polar orthorhombic (Pca21) Hf0.5Zr0.5O2 with La on 6.25% of the cation sites and compensating vacancies on 1.56% of the O sites, (001) film at -1% biaxial strain, one quasi-random Hf15Zr15La2O63 cell, single domain, axis 1 the long one and 3 along the polarization as counted from fluorite by DFT (LDA) (remark: not checked against measurements) -> elastic constant C44 87 GPa, elastic constant C55 88 GPa, elastic constant C66 124 GPa
polar orthorhombic (Pca21) HfO2 with Gd on 6.25% of the cation sites, Sc on 6.25% of the cation sites and compensating vacancies on 3.12% of the O sites, stress-free, one quasi-random Hf28Gd2Sc2O62 cell, single domain, axis 1 the long one and 3 along the polarization as counted from fluorite by DFT (LDA) (remark: not checked against measurements) -> elastic constant C44 81 GPa, elastic constant C55 81 GPa, elastic constant C66 113 GPa
HfO2 (polar orthorhombic Pca2₁) doped with Ba on 3.12% of the cation sublattice and charge-balanced by vacancies on 1.56% of O sites, one Hf31BaO63 quasi-random supercell as a single-domain (111) film, equibiaxial strain of -3%, Voigt axes set with 1 on the long axis and 3 on the polarization vector counted from the fluorite structure by DFT-PBEsol (remark: not checked against measurements) -> elastic constant C44 90 GPa, elastic constant C55 96 GPa, elastic constant C66 129 GPa
Hf0.5Zr0.5O2 in the polar orthorhombic Pca2_1 phase, one Hf16Zr16O64 quasi-random supercell as a single-domain (101) film, equibiaxial strain of +2%, Voigt axes set with 1 on the long axis and 3 on the polarization vector counted from the fluorite structure by r2SCAN+rVV10 (remark: not checked against measurements) -> elastic constant C44 84 GPa, elastic constant C55 75 GPa, elastic constant C66 116 GPa